First-principles data

crystal; space group; case; method; remark; result
vacancy formed by removing one surface Al atom from Al-terminated P21/m AuAl(001); -; ideal cut, lowest-energy termination, cell with β = 92°; DFT-r2SCAN; "this method missed its lab check on pure metals' adatoms; its lowest form is 2 × Al vacancy plus Al on Au's site plus Au on Al's site plus Al adatom; a lower form of the defect may exist; may depend on the cell's size; this ideal face wouldn't be stable in equilibrium"; "migration barrier along [010] 0.86 eV; transition-state energy above the lowest-lying metastable state on the migration path along [010] 0.25 eV"
diffusion of the Ni vacancy in bulk MnP-type NiSi; -; -; RPBE; not checked against measurements; migration barrier E_m 1.83 eV
vacancy formed by removing one surface Al atom from Al-terminated C2/m CuAl(11-1); -; top atoms shifted to the lowest form found in the cut's own cell, cell with β = 125°; DFT-PBEsol; "the same calculation in r2SCAN missed its lab check on pure metals' adatoms; this form of the face wouldn't be stable in equilibrium; the path runs obliquely to this direction"; "migration barrier along [1-10] 0.86 eV; diffusion activation energy Q = E_f + E_m along [1-10], stoichiometric crystal at 300 °C 1.08 eV; activation energy for migration across [1-10] 0.86 eV; E_a of diffusion ⊥ [1-10], formation energy included, stoichiometric crystal at 300 °C 1.08 eV"
germanium; -; interstitial manganese (Mn_i) diffusion, path: the lowest for long-range travel, charge +2; DFT-HSE06; -; diffusion barrier 0.60 eV
ruthenium monoaluminide; Pm-3m, No. 221; vacancy-mediated magnesium diffusion, on Ru's site, paired with a vacancy of Ru; RPBE on r²SCAN geometries; "not checked against measurements; an upper bound; activation energies built on it missed their lab check"; "migration barrier in all three dimensions 2.15 eV; E_saddle,max (solute hops) − E_min (solute–vacancy pair) 1.51 eV"
zirconium; P63/mmc, No. 194; vacancy-mediated molybdenum diffusion, on Zr's site, paired with a vacancy of Zr; RPBE on r²SCAN geometries; "not checked against measurements; a lower path may be missing"; "in-plane migration barrier, (001) plane 0.60 eV; upper bound on the migration barrier for three-dimensional diffusion 0.70 eV; E_saddle,max (solute hops) − E_min (solute–vacancy pair) 0.60 eV"
the Nb adatom on Si-terminated C40 NbSi2(10-11); -; top atoms shifted to the lowest form found in the cut's own cell; RPBE; "the same calculation in r2SCAN missed its lab check on pure metals' adatoms; its lowest form is Nb on Si's site plus Si adatom; a lower path may exist; this form of the face wouldn't be stable in equilibrium"; "migration barrier along [010] 1.28 eV; diffusion activation energy Q = E_f + E_m along [010], stoichiometric crystal at 300 °C 2.35 eV; transition-state energy above the lowest-lying metastable state on the migration path along [010] 1.23 eV; transition-state energy relative to the unreconstructed defect for migration along [010] 1.20 eV; activation energy for migration across [010] 1.74 eV; E_a of diffusion ⊥ [010], formation energy included, stoichiometric crystal at 300 °C 2.81 eV"
hafnon (hafnium(IV) silicate); -; interstitial arsenic (As_i) diffusion, path: the lowest for long-range travel along one line, charge -1; DFT-HSE06; not checked against measurements; diffusion barrier 0.76 eV
4H-carborundum; -; interstitial silver (Ag_i) diffusion, path: the lowest for long-range travel within one plane, charge +1; DFT-PBEsol; not checked against measurements; diffusion barrier 0.38 eV
diffusion of the Si vacancy along the (131) twin boundary in C54 TiSi2; -; with a the shortest axis and c the longest; RPBE; not checked against measurements; "migration barrier along [10-1] 0.99 eV; migration activation energy in-plane, at right angles to [10-1] 1.19 eV; lowest activation energy for migration along the boundary minus that in the bulk 0.58 eV; migration barrier in the easiest direction minus the bulk's, plus the segregation energy -0.58 eV"
tungsten monocarbide; P-6m2, No. 187; vacancy-mediated lithium diffusion, on W's site, paired with a vacancy of W; DFT-r2SCAN; "not checked against measurements; activation energies built on it missed their lab check"; "in-plane migration barrier, (001) plane 2.86 eV; upper bound on the migration barrier for three-dimensional diffusion 4.17 eV; E_saddle,max (solute hops) − E_min (solute–vacancy pair) 0.74 eV"
gallium monoarsenide; -; interstitial germanium (Ge_i) diffusion, path: the lowest for long-range travel, charge +2; DFT-r2SCAN; -; diffusion barrier 1.34 eV
diffusion of the Si self-interstitial along the coincidence interface of Pnma NiSi(010) with two sheets of graphene; -; matched at 4:21 surface cells, rotated by 12.6°, graphene strained by 2.4% and 1%; r²SCAN+rVV10; "the same calculation in r2SCAN missed its lab check; an idealized interface"; "migration barrier along [100] 0.67 eV; migration barrier along [00-1] 0.67 eV"
scandium monosilicide; Cmcm, No. 63; V_ScV_Si; RPBE; "the same calculation in r2SCAN missed its lab check on diffusion in compounds; a lower path may exist"; "migration barrier along the a axis 1.84 eV; sum of defect formation energy and migration barrier along a, stoichiometric crystal at 300 °C 4.95 eV; activation energy for migration along [010] 1.95 eV; activation energy for diffusion along b (formation + migration), stoichiometric crystal at 300 °C 5.06 eV"
monoclinic HfO2; P21/c; Zr migration by the vacancy mechanism, path: the lowest for long-range travel along one line, on Hf's site, paired with a vacancy of Hf, charge -4; DFT-PBEsol; not checked against measurements; diffusion barrier 3.00 eV
TaC; Fm-3m; Co migration by the interstitial mechanism; DFT-r2SCAN; not checked against measurements; "migration barrier in all three dimensions 2.47 eV; formation energy of the highest transition state for Co migration, referenced to bulk Co 7.15 eV"